DFT results

Ga2AlB2As5 (Cm), (010) surface, 3.7 Å film; hybrid DFT (HSE06); computed band gap 2.07 eV
orthorhombic ScIn3AlN5(100) slab (Imm2, No. 44), 3.4 Å film; HSE03; computed band gap 1.77 eV